First-principles data

rearranged form of bare β-Si3N4(0001), recoil ejection of N from the surface, kick 25° from the outward normal at a random open azimuth to the N atom, which has 2 N-Si bonds to the surface and is outermost, 1.50 nm² cell at 0 K, one trajectory after a recoil of 9.981 eV
functional: r²SCAN molecular dynamics
magnetic moment within the N's atomic spheres (at 5.5 fs): 0.00 μB
magnetic moment within the N's atomic spheres (at 10.93 fs): 0.00 μB
magnetic moment within the N's atomic spheres (at 19.22 fs): 1.30 μB
magnetic moment within the N's atomic spheres (at 32.82 fs): 1.65 μB
magnetic moment within the N's atomic spheres (at 53.47 fs): 1.84 μB